Computed values

r²SCAN+rVV10 with HSE06 band edges gives a BaO (100) (Fm-3m)/MoSe2 (0001) (P6_3/mmc) stack a valence band step from the substrate to the film of 0.232 eV and a conduction band step from the substrate to the film of 2.06 eV.